CdSe/AlAs$_{0.3125}$Sb$_{0.6875}$ interface, coherently strained to (110)-oriented InAs / HSE06 with spin–orbit coupling (remark: this method failed a lab check: barrier for electrons) / conduction-band offset (AlAs$_{0.3125}$Sb$_{0.6875}$ minus CdSe) 1.18 eV
ZnTe/CdS interface, coherently strained to (001)-oriented MgSe / HSE06 with spin–orbit coupling / conduction-band offset (CdS minus ZnTe) -1.40 eV / valence-band offset (ZnTe minus CdS) 1.43 eV / calculated bandgap of ZnTe 2.02 eV / calculated bandgap of CdS 2.05 eV
LaGaO$_{3}$/LaAl$_{0.75}$Y$_{0.25}$O$_{3}$ interface, coherently strained to (001)-oriented LaGaO$_{3}$ / a dielectric-dependent hybrid with spin–orbit coupling (remark: this method failed a lab check: barrier for electrons) / conduction-band offset (LaAl$_{0.75}$Y$_{0.25}$O$_{3}$ minus LaGaO$_{3}$) 0.573 eV
GaN/In$_{0.3125}$Al$_{0.625}$Ga$_{0.0625}$N interface, coherently strained to (10−10)-oriented GaN / HSE06 with spin–orbit coupling / conduction-band offset (In$_{0.3125}$Al$_{0.625}$Ga$_{0.0625}$N minus GaN) -0.240 eV / calculated bandgap of GaN 3.22 eV